Formula, Symmetry, System, experimental value, Functional, Remark, CBM effective mass [mₑ]
rhombohedral Cd3ZnTeSe3, "R3m, rhombohedral", -, -, DFT-r2SCAN, -, 0.10
MgZn3O4, Pmc21, +3% shear strain between [010] and [001], -, r²SCAN+D4, -, 0.25
monoclinic AlCsSe2, "C2/c, monoclinic", with the lattice vectors of CsGaSe2, -, DFT-HSE06, -, 0.28
rhombohedral Ba2KO6Br, "R-3, rhombohedral", -, -, WC, -, 0.64
monoclinic GaZnAgS3, "Cm, monoclinic", "+2% biaxial strain parallel to (001), zero out-of-plane strain", -, DFT-PBEsol, -, 0.13
tetragonal Cs2TeAt6, "I4/mmm, tetragonal", -, -, DFT-r2SCAN, -, 0.19
BaSr3Zr4O12, P-42m, +0.5% biaxial strain in the (001) plane, -, DFT-PBEsol, -, 0.67
monoclinic B2S2O9, "C2, monoclinic", under an applied pressure of 6 GPa, -, PBEsol+D3(BJ), -, 0.80
triclinic C6H3I2NSe3, "P-1, triclinic", -, -, HSE06+D3, doubtful, 1.69
orthorhombic PdTl2F3Br, "Amm2, orthorhombic", shear strain of +4.5% between the [001] and [100] directions, -, DFT-r2SCAN, -, 0.94
orthorhombic BeSiN2, "Pna2_1, orthorhombic", (010) plane strained biaxially by -1%, -, TASK, -, 0.45
tetragonal C8H32N4O16P4, "I-4, tetragonal", -, -, optB86b-vdW, -, 1.06
rhombohedral PbSnAlLiO6, "R3, rhombohedral", -, -, DFT-r2SCAN, -, 0.33
monoclinic Mo2W2SeTe7, "Cm, monoclinic", -, -, r²SCAN+rVV10, -, 0.67
10H-ZnS, -, -, "ZnS (phase not stated): electron mass 0.27 m_e (300 K, zincblende and wurtzite not distinguished)", DFT-PBEsol, -, 0.17
orthorhombic Al2Ga5InP2As6, "Fmm2, orthorhombic", (001) plane strained biaxially by -3%, -, DFT-PBEsol, doubtful, 0.07
monoclinic AgCaAsS4, "C2, monoclinic", -, -, DFT-PBEsol, -, 1.37
Pb2OF2, P42/nmc, on the lattice of Sn2OF2, -, DFT-PBEsol, -, 0.44
monoclinic ZrO2, -, shear strain of +2.25% between the [100] and [010] directions, -, vdW-DF2, doubtful, 2.65
tetragonal CaTiO3, I4/mcm, +0.75% uniaxial strain along [110], -, DFT-r2SCAN, doubtful, 0.83
tetragonal Li5PO, "P4/mmm, tetragonal", -, -, OFR2, -, 0.48
trigonal OsWKO6, "P312, trigonal", -, -, SCAN, doubtful, 1.43
BaPdO3, P63/mmc, -, -, DFT-PBEsol, -, 0.96
tetragonal In3Sc4N7, "I4/mmm, tetragonal", -, -, DFT-r2SCAN, -, 0.34